1. MoZn3 (No. 221): r2SCAN+SOC density of states within about 0.2 eV of the Fermi energy 0.214 states/eV per atom
2. MgAgCl3 (No. 148): PET-OMAD-S+D3(BJ) (machine-learned potential) formation energy -1.36 eV atom⁻¹
3. HfW2NbSi4 (No. 6): DFT-PBEsol bulk elastic modulus 205 GPa
4. GaAl3N3Sb (No. 156): DFT-r2SCAN (remark: doubtful: it includes the strain energy of another functional's geometry) formation energy -1.06 eV atom⁻¹
5. NiAs-type MgTe (No. 194), +0.5% (0001) biaxial strain: DFT-r2SCAN lowest optical phonon frequency at Γ (imaginary shown as negative) 92.22 cm⁻¹, one-third of the trace of the high-frequency dielectric tensor 7.593, long-wavelength index of refraction (isotropic average) 2.756
6. BaLaCd2Sn2 (P-3m1): v2-sregTM density of states within about 0.2 eV of the Fermi energy 0.487 states/eV per atom
7. GeSi2 (No. 74), [010] axis strained uniaxially by -1%: GFN1-xTB (tight binding) volume 22.6 Å3/atom
8. FePd2Pt (No. 123): HSE12 magnetization M 1.23 μB per atom
9. CsKAgSb (P21/m): HLE16 calculated bandgap energy 1.89 eV
10. MgGaAsO (No. 29): MACE-MPA-0 (machine-learned potential) polycrystalline shear modulus in the Voigt-Reuss-Hill approximation 26.70 GPa, aggregate Young's modulus Y (VRH) 70.98 GPa, Hill-averaged Poisson ratio 0.329, longitudinal sound velocity v_l (polycrystalline) 4.877 km/s, polycrystalline transverse sound velocity 2.460 km/s, Debye temperature (elastic) 316.9 K
11. Nb4Rh4Sn3Sb (No. 215): MACE-MPA-0 (machine-learned potential) lowest optical phonon frequency at Γ (imaginary shown as negative) 109.2 cm⁻¹
12. Hf6PtAl2 (No. 189), -1% (11-20) biaxial strain: DFT-PBEsol calculated bandgap energy 0.00 eV
13. Zn2AuCu (No. 123): DFT-PBEsol density of states within about 0.2 eV of the Fermi energy 0.244 states/eV per atom, average Fermi velocity 12.19 10⁵ m/s, Drude plasma energy ħω_p averaged over directions 8.837 eV, in-plane Drude plasma frequency 8.935 eV, unscreened plasma frequency along c 8.638 eV, orientationally averaged ρλ figure of merit 8.312 10⁻¹⁶ Ω m²
14. Se4O9 (No. 148), -2% (0001) biaxial strain: DD-PBE0 calculated bandgap energy 3.24 eV
15. SnCdS2 (P-3m1): RPA@r2SCAN formation energy -0.56 eV atom⁻¹
16. BaAg2SiS3Se (No. 1): r2SCAN+SOC volume 24.0 Å3/atom
17. Ca2AuAg (No. 123): DFT-r2SCAN e-ph resistivity at 300 K (I ∥ ab) 11.44 μΩ·cm, c-axis resistivity due to electron-phonon scattering at 300 K 11.66 μΩ·cm, electron-phonon coupling constant λ 0.383, mean free path l_e of conduction electrons at 300 K 8.869 nm
18. Ta2WTiC2 (No. 6): DFT-PBEsol electron-phonon coupling constant λ 0.217, mean free path l_e of conduction electrons at 300 K 8.825 nm
19. RuAuF6 (No. 148): DFT-PBEsol (remark: not the ground state) magnetization M 0.37 μB per atom
20. Ga3AlAs2Sb2 (Pmm2): DFT-HSE06 calculated E_g^dir 0.809 eV
21. NaAlSnTe4 (I-4): PET-OMat-S (machine-learned potential) formation energy -0.46 eV atom⁻¹
22. Ba4Ag3AuSb4 (No. 5): MS-PBEl density of states within about 0.4 eV of the Fermi energy 0.167 states/eV per atom
23. Er2BiS2 (No. 139): DFT-PBEsol (remark: doubtful) a 4.559 Å, unit-cell edge length c 12.66 Å
24. Sr2Zr3O8 (No. 12): DFT-HSE06 (remark: doubtful: two programs disagree under PBEsol) formation energy -3.42 eV atom⁻¹
25. Ga5BP6 (Pmm2): DFT-r2SCAN direction-averaged hole mass m_h (harmonic mean) 0.237 mₑ
26. wurtzite BP (P63mc), -2.4% uniaxial strain along [0001]: DFT-r2SCAN strain energy 10.49 meV per atom, tension-positive uniaxial stress -12.27 GPa
27. SrZn3Si (No. 107): DFT-HSE06 calculated bandgap energy 0.00 eV
28. Mn2Co3Al (No. 65): MACE-MPA-0 (machine-learned potential) formation energy -0.23 eV atom⁻¹
29. SrAg5 (No. 191): optB88-vdW density of states within about 0.2 eV of the Fermi energy 0.411 states/eV per atom
30. ordered GeS0.75Se0.75Te0.5 (No. 156), lattice parameters set to Sn4S3Se3Te2 values: DFT-HSE06 calculated bandgap energy 0.00 eV
31. KLi2SeCl (No. 107): DFT-HSE06 formation energy -1.58 eV atom⁻¹
32. ZrV2Ga4 (No. 139): DFT-r2SCAN volume 15.2 Å3/atom